Simulation summary

r²SCAN run on Sc5Se6 (C2/m) finished: room-temperature resistivity = 35.5 uOhm cm